First-principles data

Compound	Symmetry	System	Theory	Remark	Result
MoGa3	P42/mnm	Li substituting for Ga (3-fold site), 1 in 24	HSE06	-	substitutional energy 1.48 eV
Cd1 Mg1 S6 Zn4	R3m	point defect Al_Cd, sublattice concentration 1/4	HSE06	-	calculated largest energy gap near the Fermi level 2.963 eV; calculated energy separation between the highest filled and lowest empty states 0.000 eV
Ba1 O3 Zr1	R-3c	point defect Sb_Zr, sublattice concentration 1/6	PBEsol	-	total magnetic moment per cell 1 μB; maximum site-projected spin moment 0.214 μB
K2MgCoH6	P-3	neutral K vacancy, 30-atom cell, from the pure elements	r2SCAN	-	defect formation enthalpy ΔHf 0.47 eV
CaYPd4In2	P-6m2	W substituting for Ca, 1 in 4	SOGGA	doubtful: it includes the strain energy of another functional's geometry	substitutional energy 3.47 eV
Ba2CdSb2	Cmc21	-	HSE06	-	atomic volume 38.4 Å³ per atom
WMo4N5	P-6m2	C substituting for N (site 3 of 3), 1 in 20	optPBE-vdW	doubtful: it includes the strain energy of another functional's geometry	substitutional energy -0.16 eV
Li2 Mg1 O4 Ti1(100) surface	I-4m2	8.1-Å-thick slab	PBEsol	-	γ_surf 0.68 J/m^2
ordered HgS0.4Te0.6(100) surface	I-4m2	8.9-Å-thick slab	HSE06	doubtful: the cells may differ in a second way, such as a distortion that only some of them made, so their differences needn't come from the stated change	valence band maximum below the vacuum level 5.47 eV
Na2ZrCl6	R-3	sheet, 1 layer	GW (G0W0 from r2SCAN)	-	calculated min. direct gap 7.701 eV
orthorhombic KNbO3	-	point defect Nb_K^0, 30-atom supercell	mTASK	doubtful: the moment doesn't fit the electron count, so bands are partly filled on this k-mesh	calculated largest energy gap near the Fermi level 2.089 eV; calculated energy separation between the highest filled and lowest empty states 0.000 eV
Hf2 Si4 Ti3	P2_1/c	-	PBEsol	-	bulk modulus B0 159 GPa
Cu2 Te3 Zr1(001) surface	C2/m	21.4-Å-thick slab	r2SCAN	-	work function φ 4.26 eV
S2 Sn1 Sr1(010) surface	Pmn2_1	11.8-Å-thick slab	HSE06	-	valence band maximum below the vacuum level 2.97 eV
Ag1 Au2 Ba1 Ga1(100) surface	I-4m2	8.9-Å-thick slab	HSE06	-	work function φ 3.40 eV
Cd2 Hg2 S3 Te1	Pm	point defect Ga_Hg (next to 3 S and 1 Te), sublattice concentration 1/8	r2SCAN	-	calculated energy separation between the highest filled and lowest empty states 0.000 eV